Calculated properties

At the PBEsol level, the calcium titanium oxide Ca2TiO4 (space group Pbam, no. 55) shows an average electron effective mass of 1.83 mₑ.
At the HSE06 level, the strontium magnesium hydride SrMg2H6 (space group P4/mmm, no. 123) (remark: doubtful) shows an average electron effective mass of 0.38 mₑ.
At the HSE06 level, Cs4Au2SbAs (space group Amm2) shows an average electron effective mass of 0.48 mₑ.
At the r2SCAN level, MgAs2P2 (space group P2_1/c, no. 14) shows an average electron effective mass of 0.38 mₑ.